Calculated properties

Compound  Symmetry  System  Theory  Remark  Result
Si<sub>2</sub>H<sub>6</sub>(a) → SiH<sub>3</sub>SiH<sub>2</sub>(a) + H(a) on the Ru(10-15) surface with a preadsorbed oxygen density of 8.9 atoms/nm²  -  cell cross-section 1.35 nm^2  RPBE//rev-vdW-DF2  the search may have missed a lower arrangement of the layer; the barrier may be too low, as DFT didn't follow the whole path; the top lies below the separated reactants or products  apparent activation barrier, referenced to the gas-phase reactant -0.09 eV
amorphous In-Ga-Zn-O (In:Ga:Zn = 10:1:1)  -  Zn atom (bonded to 5 O at 1.91 to 2.30 Å), non-defective cell, melt-quench realization 5  LAK on r2SCAN geometries  such values missed their lab check; a learned potential made the glass  QCC C_Q for Zn-67 -27.0 MHz
Mo growth on Mo(110) by thermal ALD, half-cycle A: Mo(CO)6, half-cycle B: (CH3)3CNH2  -  doses: 10 Pa for 2 s then 100 Pa for 10 s, with 5 s purges  a mean-field microkinetic model on rev-vdW-DF2 (worse than guessing on published processes)  this model missed its lab check; the model has no sink for the precursor's carbon, so any that stays limits growth; saturation is unsure, as dense layers rebuild the surface; unlimited, CVD-like growth from an endless supply of gas, with solid C favoured  net Mo deposition per ALD cycle at 200 °C 76 atoms/nm²
4H-SiC(0001) passivated with one OH group per surface silicon  -  band of the bend of OH bonded to Si (the lower in wavenumber of 2 such; 10 modes per cell) at the reacting site before the step O-H* + HfCl4 → O-HfCl3* + HCl, supercell cross-section 1.0 nm²  DFT-PBEsol  not checked against measurements; an idealized termination; rough, from few k-points  in-plane IR intensity per cell (x + y) 200 km/mol
the reaction Ni(tmeda)Cl2* → Ni(CH3N(CH3)CH2CHN(CH3)CH3)Cl2* + H* on Al/Ni-terminated NiAl(110) precovered with 21.9 Ni per nm²  -  1.64 nm² cell, tmeda: tetramethylethylenediamine  harmonic transition-state theory on RPBE//rev-vdW-DF2  may include the slab's own magnetism; the barrier may be too low, as DFT didn't follow the whole path; may be too fast, as any rise to the separated fragments isn't counted; may be bound too weakly, as this method favours another spin  log10 of the reactive uptake coefficient per gas-surface collision at T = 300 °C -10.2
cluster of 4 Pd atoms on pristine, unpassivated wurtzite ZnO(10-10)  -  adsorption only, no surface reaction  DFT-PBEsol  the same calculation in r2SCAN+rVV10 missed its lab check; the flat form isn't level  energy change on going from the flat-lying to the heaped or upright form -0.18 eV
ordered Mg<sub>0.75</sub>Cd<sub>0.25</sub>Te  P-43m  substitutional Ta impurity at the Cd site (Ta<sub>Cd</sub>), atomically ordered alloy  DD-RSH-CAM  spin-orbit coupling matters here, and is left out; less sure for a partly filled d or f shell  transition level ε(2+/+) measured from the VBM 0.74 eV; transition level ε(2+/+) measured down from the CBM 2.62 eV; transition level ε(+/0) measured from the VBM 2.41 eV; transition level ε(+/0) measured down from the CBM 0.95 eV
Hf<sub>0.5</sub>Zr<sub>0.5</sub>O<sub>2</sub> (polar orthorhombic Pca2₁) doped with Lu on 6.25% of the cation sublattice and charge-balanced by vacancies on 1.56% of O sites  -  (111) film, in-plane biaxial strain -2%, a single quasi-random Hf<sub>15</sub>Zr<sub>15</sub>Lu<sub>2</sub>O<sub>63</sub> configuration, best (lowest) unconstrained path found for reversing P in 32 f.u.  HSE06 on r2SCAN+rVV10 geometries  not checked against measurements  energy barrier for polarization reversal 35.7 meV per formula unit
carbon  Fd-3m  Pd at a substitutional site (Pd<sub>C</sub>), charge -2, spin 1, about C3v symmetry, nucleus: C with 4 C at 1.47 to 1.56 Å, 2.66 Å from the atom with the most spin, mean of 3 alike  r2SCAN on HSE06 geometries  -  spin density integrated over the atom's Voronoi cell -0.005 electrons
solid C15H30N3O6Sb (SMILES CCN(CC)C(=O)[O][Sb]([O]C(=O)N(CC)CC)[O]C(=O)N(CC)CC)  -  molecular crystal, space group R-3, 2 formula units per primitive cell  rev-vdW-DF2  this method missed its lab check on differences between like compounds  change in zero-point vibrational energy (ZPVE) upon sublimation -8.4 kJ/mol
reaction Rh(C2H4)2(acac)(g) + 16 H2O(g) → Rh(s) + 9 CO2(g) + 47/2 H2(g)  -  acac: acetylacetonate  CCSD(T) with measured sublimation enthalpies  -  reaction enthalpy at 298 K 6.54 eV
a free-standing (001) film of 6 cation layers cut from polar orthorhombic (Pca21) ZrO2  -  polar axis c, 1×2 cell, with 2 × (OH⁻ added on the positive face and H⁺ added on the negative face), doped with 1 Nb for Zr and 1 N for O per 53 Å² cell, dopants in the middle layers  LDA on r2SCAN+rVV10 geometries  not checked against measurements; sensitive to the arrangement of H; its sign can depend on which middle layer the dopants took  ΔE<sub>vac</sub>(doped) − ΔE<sub>vac</sub>(undoped) with ΔE<sub>vac</sub> taken as positive minus negative polar face -0.01 eV
gaseous SbH2(vinyl)  -  name: dihydrido(vinyl)antimony  binary-encounter-Bethe (BEB) theory on G0W0 levels//ωB97X-D3(BJ)  not checked against measurements  k<sub>iz</sub> (Maxwellian, T<sub>e</sub> = 2 eV) 4.5e-16 m³/s; k<sub>iz</sub> (Maxwellian, T<sub>e</sub> = 3 eV) 3.3e-15 m³/s; k<sub>iz</sub> (Maxwellian, T<sub>e</sub> = 5 eV) 1.9e-14 m³/s; k<sub>iz</sub> (Maxwellian, T<sub>e</sub> = 10 eV) 9e-14 m³/s
indium monophosphide  F-43m  substitutional Mn on the In site at the In core of a Lomer dislocation, Burgers vector 1/2⟨110⟩, line along ⟨110⟩, glide plane (001), core structure: 5/7 ring, one defect per 16.7 Å of line  DFT-r2SCAN  not checked against measurements; includes the potential of a charged line, which depends on the cell; the crystal between the cell's cores is strongly sheared  ε(+1/-1) − E<sub>VBM</sub>,bulk at the core 0.56 eV
amorphous In-Ga-Zn oxide (In:Ga:Zn = 3:2:1)  -  O atom (bonded to 3 In and 1 Zn; 2.55 Å from the defect) at an O vacancy with one H 2.8 Å away (charge -1; as H on metal; the missing O was bonded to 4 In; the metals nearest to the vacant site are In at 1.7 Å, In at 2.0 Å, In at 2.2 Å, In at 2.4 Å and Ga at 3.4 Å)  LAK on r2SCAN geometries  such values missed their lab check; a learned potential made the glass; it may ionize in a larger cell; metals trap two of the electrons, and in HSE06 such forms are almost never as stable as charge +1  oxygen-17 quadrupolar coupling C_Q 3.27 MHz
monoclinic zirconium(IV) oxide  -  Si–Ca complex (Si<sub>Zr</sub>–Ca<sub>Zr</sub>), charge -2, C1 symmetry, local vibrational mode: the 3rd highest of 3  PBEsol at r2SCAN's lattice  its lab check passed, but had no case like this; may lie within the host's longitudinal optical band  harmonic frequency 798 1/cm
F_O in amorphous Ga-Zn oxide (Ga:Zn = 1:1)  -  site mean  HSE06 (relaxed in HSE06)  a learned potential made the glass; not checked against measurements  reaction energy for filling the oxygen vacancy with ½F<sub>2</sub> (charge state 0 → +1, Fermi level at the CBM, negative if favorable) -3.80 eV; reaction energy for filling the oxygen vacancy with ½F<sub>2</sub> (charge state +2 → +1, Fermi level at the CBM, negative if favorable) -5.11 eV
freestanding (0001)-oriented α-Al<sub>2</sub>O<sub>3</sub> (corundum structure, R-3c) film 7 cation layers thick  -  (hkl) relative to a 4.8 Å × 4.8 Å × 13.0 Å cell, 2 × 2 in-plane supercell, adsorbate-free, 2 Mg on Al sites with 1 V_O per 78 Å² cell, dopants in the first cation layer  r2SCAN+rVV10  not checked against measurements; the k-mesh can miss a band edge  IE (dopant-side face) 4.65 eV; ionization energy I of the face farther from the dopants 5.84 eV; electron affinity of the surface near the dopants 1.26 eV; electron affinity χ on the far side of the film 2.46 eV; calculated band-gap energy (counting any surface states) 3.4 eV
tantalum disilicide  P6<sub>2</sub>22  Sn diffusion via vacancies, Si sublattice, paired with V_Si, rich limits at the elemental references or the onset of spontaneous vacancy formation, other compounds not considered  DFT-r2SCAN  this method missed its lab check; diffusion in real samples may be far faster  activation energy for diffusion including vacancy formation in the tantalum-rich limit 1.92 eV; activation energy for diffusion including vacancy formation in the silicon-rich limit 2.61 eV
gaseous tBuOH  -  name: tert-butanol  binary-encounter-Bethe (BEB) theory on G0W0 levels//ωB97X-D3(BJ)  not checked against measurements  total electron ionization cross section at 12 eV 0.139 Å²; total electron ionization cross section at 15 eV 1.16 Å²; total electron ionization cross section at 20 eV 4.10 Å²; total electron ionization cross section at 30 eV 8.62 Å²; total electron ionization cross section at 50 eV 12.5 Å²; total electron ionization cross section at 70 eV 13.4 Å²
wet chemical oxidation of the Si-Si bond in silicon (cluster model SiF<sub>3</sub>-SiH<sub>3</sub>) by aqueous HO<sub>2</sub>⁻  -  3 extra explicit H2O, [etchant] = 1 M, multistep oxidation pathway  DLPNO-CCSD(T)/CBS//B3LYP-D4 plus ωB97M-V/SMD solvation  this method missed its lab check  Gibbs energy change at 25 °C on going from the separated reactants to transition state 1 (Si-O formation accompanied by 2 H transfers) 41.1 kJ/mol; Gibbs free energy of the first intermediate (adduct) relative to the separated reactants at 25 °C -56.7 kJ/mol; ΔG(isolated reactants → TS2) at 25 °C (Si-O formation and 3 H transfers in TS2) 20.5 kJ/mol; free energy of intermediate 2 (an adduct) with respect to the isolated reactants at 25 °C -25.2 kJ/mol; Int3 adduct free energy vs. free reactants (25 °C) -51.1 kJ/mol
m-HfO<sub>2</sub>(-111) fluorinated to 18.3 F per nm²  -  ligand transfer F* + TiCl4 → Cl* + TiFCl3, which hands Cl to a top Hf atom (originally bonded to 5 F and 3 O; already with 2 Cl in place of as many F; already 2.8 Å from its original site), 1.31 nm^2 surface supercell  RPBE//r2SCAN+rVV10  not checked against measurements; the starting surface has a lower form; the surface is metastable, as it has a lower form  energy of the most stable bound state found, relative to the separated reactants -0.26 eV; reaction energy from the most strongly bound state found to the separated products 0.86 eV
SiO<sub>2</sub> (amorphous, F coverage 4.1 nm⁻²)  -  etch step (*O)3SiF + COF2(g) → (*O)2SiF2 + *OCOF (COF2 breaking the Si-O back bond), 1.45 nm² slab cell, reaction at the Si with starting bonds of 1.56 Å to F and 1.61, 1.62 and 1.64 Å to O, of which the 1.64 Å one is cleaved  HSE06-D3(BJ)//r2SCAN+rVV10  r2SCAN+rVV10 missed its lab check on barriers; one patch of a glass that a learned potential made; one site of one small amorphous model; the surface is metastable, as it has a lower form  ΔE‡ relative to the adsorbed reactants 1.98 eV; E<sub>TS</sub> (relative to separated reactants) 1.69 eV; energy barrier for the reverse reaction 3.31 eV; overall forward barrier (maximum energy rise between any two states in reaction order) 1.98 eV
theta-aluminum(III) oxide  C2/m  vacancy–vacancy complex (Va<sub>O</sub>–Va<sub>O</sub>), charge +1, spin 1/2, on the O site with 3 Al at a mean 1.83 Å and the O site with 3 Al at a mean 1.79 Å, about C1 symmetry, nucleus: Al with 5 O at 1.84 to 1.96 Å, 3.48 Å from the atom with the most spin  DFT-HSE06  this charge is never the stable one; the isotropic part lacks core polarization  ²⁷Al Fermi contact coupling A<sub>iso</sub> 67.1 MHz; b(²⁷Al) = (A<sub>∥</sub> − A<sub>iso</sub>)/2 7.29 MHz
O adatom on the mixed Si/Ti-terminated Ti<sub>5</sub>Si<sub>3</sub>(0001) surface  -  O coverage 2.1 atoms/nm², lowest-energy site  rev-vdW-DF2  -  maximum relaxation distance of any host atom 0.19 Å; host-lattice distortion energy E<sub>dist</sub> 0.35 eV
gaseous BF3(thf)  -  name: trifluoro(tetrahydrofuran)boron  binary-encounter-Bethe (BEB) theory on G0W0 levels//ωB97X-D3(BJ)  this method missed its lab check  peak total electron-impact ionisation cross-section 16.3 Å²
the transition state of the gas-phase reaction Hf(CH3O)(MeCp)2(CH3) + cyclo[CH2SiH2CH2SiH2] → Hf(CH2SiH2CH2SiH2OCH3)(MeCp)2(CH3)  -  singlet path; second reactant: a molecular model of a carbosilane ring of two Si; surface modeled: a low-k organosilicate  ωB97X-D3(BJ)  -  length of the breaking Hf–O bond 2.25 Å; MBO of the breaking Hf–O bond 0.41; length of the breaking Si–C bond 2.01 Å; MBO of the breaking Si–C bond 0.79; interatomic distance R(Hf-C) of the incipient bond 2.59 Å; Mayer bond order of the forming Hf-C bond 0.44
bare tetragonal SrTiO3(001), TiO2-ended  -  etch step Br2(g) → Br (on 1 O) + Br (on 1 Ti) (Br2 breaking its Br-Br bond), 1.21 nm² cell  r2SCAN+rVV10  not checked against measurements  adsorption energy before reaction (negative if bound) -0.79 eV; energy of the product relative to the separated reactants -0.85 eV
amorphous In-Ga oxide (In:Ga = 2:1)  -  Ga atom (neighbours O at 1.84, 1.88, 1.88 and 1.91 Å; nearest metal In at 3.17 Å), defect-free, quenched sample 6  r2SCAN ΔSCF  not checked against measurements; a learned potential made the glass  E<sub>B</sub>(Ga 2p) − ⟨E<sub>B</sub>(Ga 2p, defect-free film)⟩ 0.02 eV
amorphous-phase Nb<sub>2</sub>O<sub>5</sub>  -  one H2O molecule, most favorable site in one cell, center to nearest glass atom 1.66 Å before insertion, shortest contact after insertion 1.54 Å for H–O  PBE0-D3(BJ) on r2SCAN+rVV10 geometries  not checked against measurements; a learned potential made the glass; bonds of the glass change; for the intact gas, which may also react with the glass; counted from a lower form of the glass  dissolution energy (referenced to the free gas, negative if favorable) -0.99 eV
reaction TaHCp2(NH)* → TaCp2(NH)* + H* on N-terminated ε-TaN(10-11)  -  -  harmonic transition-state theory on optB88-vdW//rev-vdW-DF2  the same calculation in rev-vdW-DF2 missed its lab check on barriers  log10(k<sub>f</sub>/s⁻¹) at 200 °C 12.1; log10(k<sub>f</sub>/s⁻¹) at 300 °C 12.3; log10(k<sub>f</sub>/s⁻¹) at 400 °C 12.5; log10(k<sub>rev</sub>/s⁻¹) at 300 °C, per site at unit coverages 7.9
hafnium(III) nitride  Fm-3m  one C atom captured by the N monovacancy, C coordination: 6 Hf, incl. E<sub>f</sub>(V_N) vs. elemental N, C source: CH<sub>4</sub>, H<sub>2</sub> released  r2SCAN+rVV10 on rescaled r2SCAN geometries  not checked against measurements  solution energy without ZPE correction 2.41 eV; solution energy with zero-point vibrational energy (ZPVE) evaluated at the r2SCAN level 1.86 eV